First-principles data

formula & symmetry & functional & remark & ΔE relative to Cmmm [meV/atom] \\
\hline
triuranium octoxide (U3O8) & P-62m & BEEF-vdW & doubtful: it includes the strain energy of another functional's geometry & -3.86 \\
Hf4CO & Imma & MS-B86bl & doubtful: it includes the strain energy of another functional's geometry & 64.33 \\
CuPt-type In0.5Ga0.5As & - & PET-MAD-S 1.6 (machine-learned potential) & - & -618.0 \\
LaPd4Zn & P-6m2 & RPA@r2SCAN & - & 80.43 \\
VW intermetallic & R-3m & MACE-MPA-0 (machine-learned potential) & - & 363.9 \\
silver antimony telluride (AgSbTe2) & R-3m & DFT-LDA & doubtful: it includes the strain energy of another functional's geometry & -77.67 \\
Mg5Y intermetallic & C2/m & HSE & doubtful: it includes the strain energy of another functional's geometry & 31.91 \\
Li7Cu intermetallic & Pmmm & MS-PBEl & doubtful: it includes the strain energy of another functional's geometry & 6.90 \\
UGa intermetallic & P-6m2 & LDA (VWN) & doubtful: it includes the strain energy of another functional's geometry & -205.6 \\